First-principles data

Within r2SCAN+rVV10, a stack of two PdSeO3 monolayers is found to have a reversible work of separation per unit interface area of 0.404 J m⁻², an interfacial shear stiffness of 40.4 GPa/nm and an interlayer gap between outermost atomic planes of 2.088 Å.